First-principles data

Formula, Case, Functional, Remark, Bader charge of Hf (ground state) [e], "Bader charge of Hf (with the core hole, counting its charge) [e]"
"fluorinated monoclinic HfO2(001), with 7.6 bridging F per nm²", "surface Hf atom (bonded to 4 O and 2 F, and to C of the adsorbate; 1.0 Å below the adsorbate-free surface's top heavy atom) beside intact adsorbed C2H4, coverage 0.95 per nm²", r2SCAN on r2SCAN+rVV10 geometries, "one of several forms of this termination; the surface is metastable, as it has a lower form", 2.63, 2.77